Simulation summary

At the DFT (r2SCAN) level, LiGe2 in R-3m, no. 166 shows a density of states within about 0.2 eV of the Fermi level of 0.325 states/eV per atom and a mean Fermi velocity of 7.095 10⁵ m/s. According to hybrid DFT (HSE06), SnCuPd2 in Fm-3m, no. 225 (at p = 4 GPa) has a density of states within about 0.2 eV of the Fermi level of 0.299 states/eV per atom and a mean Fermi velocity of 11.73 10⁵ m/s. According to hybrid DFT (HSE06), PbNb4C2 in R-3m, no. 166 (cell parameters taken from Nb4GaC2) has a density of states within about 0.2 eV of the Fermi level of 0.472 states/eV per atom. According to DFT (r2SCAN), SrEuPd4Sn4 in P4mm (remark: doubtful) has a density of states within about 0.2 eV of the Fermi level of 0.770 states/eV per atom. At the DFT (r2SCAN) level, AlBi2TiO6 in R3, no. 146 (remark: doubtful: a missing or small moment may come from starting with too little spin, or none) shows a density of states within about 0.2 eV of the Fermi level of 0.266 states/eV per atom. According to DFT (r2SCAN), Pt2WTiSi4 in P2/m, no. 10 has a density of states within about 0.2 eV of the Fermi level of 0.382 states/eV per atom. According to optB88-vdW, Y2Sb2Te3 in R-3m, no. 166 has a density of states within about 0.2 eV of the Fermi level of 1.040 states/eV per atom. At the TPSS level, AgZr3Hf3Sb2 in P-62m, no. 189 shows a density of states within about 0.2 eV of the Fermi level of 0.675 states/eV per atom.